the rubidium silver selenide RbAgSe₃ in C2/c was studied in r²SCAN+rVV10, where its EFG Vzz (Rb) equals 2.28 ×10²¹ V/m², its Rb-site field-gradient asymmetry parameter equals 0.10, its size of the Rb NMR quadrupolar coupling CQ equals 7.34 MHz, its position of the highest-frequency peak in the rubidium NQR spectrum equals 3.68 MHz, its EFG Vzz (Ag) equals -18.2 ×10²¹ V/m² and its Ag-site field-gradient asymmetry parameter equals 0.03.
BeN₆O₁₄ in Fdd2 was studied in r²SCAN+rVV10, where its EFG Vzz (Be) equals -0.21 ×10²¹ V/m², its Be-site field-gradient asymmetry parameter equals 0.66, its size of the Be NMR quadrupolar coupling CQ equals 0.266 MHz and its position of the highest-frequency peak in the beryllium NQR spectrum equals 0.142 MHz.
Within DFT-r2SCAN, the thallium lead oxide Tl₂PbO₄ in Fd3̄m is found to have an EFG Vzz (Tl) of -12.9 ×10²¹ V/m², a Tl-site field-gradient asymmetry parameter of 0.00, an EFG Vzz (Pb) of 0.00 ×10²¹ V/m², an EFG Vzz (O) of -0.87 ×10²¹ V/m², an O-site field-gradient asymmetry parameter of 0.00 and a size of the O NMR quadrupolar coupling CQ of 0.540 MHz.
Within r²SCAN+rVV10, C12H2AgCl2N4 in P2/c is found to have an EFG Vzz (Ag) of 6.40 ×10²¹ V/m², an Ag-site field-gradient asymmetry parameter of 0.80, an EFG Vzz (H) of 2.82 ×10²¹ V/m², a H-site field-gradient asymmetry parameter of 0.10, a size of the H NMR quadrupolar coupling CQ of 0.195 MHz and a position of the highest-frequency peak in the hydrogen NQR spectrum of 0.151 MHz.